First-principles data

With r²SCAN, we obtain for a Zn atom (bonded to 4 O; 2.92 Å from the defect) at interstitial H (charge -1; as a hydroxyl; nearest metals Ga at 2.4 Å, Zn at 2.5 Å, Zn at 2.9 Å, Zn at 2.9 Å and Ga at 3.1 Å) in InGaZnO4 (amorphous, quench rate = 3 K/ps) (remark: such values missed their lab check; a learned potential made the glass; metals trap two of the electrons, and in HSE06 such forms are almost never as stable as charge +1) a ⁶⁷Zn NQCC (C_Q) of -10.5 MHz and an asymmetry parameter of the nuclear quadrupole interaction of 0.37.